With PBEsol, we obtain for randomly placed Ni atoms on W sites in cubic W (No. 229) (12.0 for every 100 atomic sites of the perfect crystal) a typical Ni–Ni nearest-neighbor distance of 2.97 angstrom, a typical distance d(Ni–W) to the closest W atom of 2.63 angstrom and a typical W–W nearest-neighbor distance of 2.66 angstrom.